PBE+D3(BJ) predicts that SnZrO<sub>4</sub> in #164 ((0001) biaxial strain, ε<sub>∥</sub> = +1.5%, ε<sub>⊥</sub> = 0) has an energy relative to the unstrained cell of 7.097 meV/atom and a mean in-plane stress, positive in tension of 5.669 GPa.

PBE gives SnSiGe2 in P3m1 (+2.4% uniaxial strain along [1-100]) an energy relative to the unstrained cell of 4.143 meV/atom and a uniaxial stress, positive in tension of 2.191 GPa.

MACE-MPA-0 (machine-learned potential) gives SnTiPbSrO<sub>6</sub> in #25 ((001) in-plane biaxial strain of -1.5%) an energy relative to the unstrained cell of 4.805 meV/atom and a mean in-plane stress, positive in tension of -3.787 GPa.

CHGNet 0.3.0 (machine-learned potential) predicts that FeLa<sub>2</sub>LiO<sub>6</sub> in #148 ((0001) in-plane biaxial strain of -2.4%) has an energy relative to the unstrained cell of 7.631 meV/atom and a mean in-plane stress, positive in tension of -4.519 GPa.

PBEsol gives paraelectric lithium tantalate (ε_[1-100] = -0.75%, uniaxial) an energy relative to the unstrained cell of 0.439 meV/atom and a uniaxial stress, positive in tension of -1.817 GPa.

LAK predicts that AlIn<sub>2</sub>NSb<sub>2</sub> in #119 ((001) in-plane biaxial strain of -2%) (remark: doubtful) has an energy relative to the unstrained cell of 6.273 meV/atom.

PET-MAD-S 1.6+D3(BJ) (machine-learned potential) gives β-hafnium nitride chloride ((0001) in-plane biaxial strain of +1.5%) an energy relative to the unstrained cell of 5.966 meV/atom and a mean in-plane stress, positive in tension of 3.651 GPa.

PBEsol gives SiSn in R3m (-1% biaxial strain in the (0001) plane) (remark: doubtful) an energy relative to the unstrained cell of 1.908 meV/atom.

PET-OMAD-S (machine-learned potential) gives BaSrTi<sub>2</sub>O<sub>6</sub> (BST50) in #99 ((110) in-plane biaxial strain of -1%) an energy relative to the unstrained cell of 2.251 meV/atom and a mean in-plane stress, positive in tension of -2.958 GPa.

PBEsol predicts that BaSrHfSnO6 in P42/mmc (-4.5% biaxial strain in the (001) plane, other dimensions held) has an energy relative to the unstrained cell of 86.91 meV/atom and a mean in-plane stress, positive in tension of -24.84 GPa.

PET-MAD-S 1.6 (machine-learned potential) gives a sheet of InGaSeTe (-1.2% biaxial strain in its plane) an energy relative to the unstrained cell of 2.236 meV/atom and a mean in-plane stress, positive in tension of -0.867 N/m.

SevenNet-l3i5 (machine-learned potential) gives Cu<sub>6</sub>PtRh in #187 ((10-10) in-plane biaxial strain of -1%) an energy relative to the unstrained cell of 1.595 meV/atom and a mean in-plane stress, positive in tension of -2.018 GPa.

PET-OMAD-S (machine-learned potential) gives hexagonal InGaO3 in P63/mmc (+2% biaxial strain in the (0001) plane) an energy relative to the unstrained cell of 8.139 meV/atom and a mean in-plane stress, positive in tension of 5.382 GPa.

PET-OMat-S (machine-learned potential) predicts that orthorhombic CaHfO3 in Pnma (+0.5% biaxial strain in the (100) plane) has an energy relative to the unstrained cell of 0.613 meV/atom and a mean in-plane stress, positive in tension of 1.492 GPa.

PBEsol predicts that NbTaLi<sub>2</sub>O<sub>6</sub> in #146 (ε_[11-20] = -0.8%, uniaxial) has an energy relative to the unstrained cell of 0.481 meV/atom and a uniaxial stress, positive in tension of -1.508 GPa.

PET-OMAD-S (machine-learned potential) gives AlInAsSb in #160 ((0001) biaxial strain, ε<sub>∥</sub> = -3.6%, ε<sub>⊥</sub> = 0) an energy relative to the unstrained cell of 32.08 meV/atom and a mean in-plane stress, positive in tension of -5.415 GPa.